DFT results

Calculations on Li on Ga's site next to interstitial Be in wurtzite GaN (P63mc) (charge +1, spin 1/2, about Cs symmetry, nucleus: Ga with 4 N at 1.93 to 1.95 Å, 1.95 Å from the atom with the most spin, mean of 2 alike) with DD-PBE0 on HSE06 geometries (remark: the isotropic part lacks core polarization) yield an isotropic ⁶⁹Ga hyperfine coupling a of -97.7 MHz and an axial ⁶⁹Ga hyperfine coupling b (A∥ = a + 2b) of 1.65 MHz.
Calculations on C on O's site next to Ge on Ga's site in β-Ga2O3 (C2/m) (charge 0, spin 1/2, on the Ga site with 4 O at a mean 1.84 Å and the O site with 3 Ga at a mean 1.87 Å, about C1 symmetry, nucleus: Ga with 3 O at 1.85 to 1.90 Å and 1 C at 1.89 Å, 1.89 Å from the atom with the most spin) with DD-PBE0 on HSE06 geometries (remark: the isotropic part lacks core polarization) yield an isotropic ⁶⁹Ga hyperfine coupling a of -171 MHz and an axial ⁶⁹Ga hyperfine coupling b (A∥ = a + 2b) of 5.44 MHz.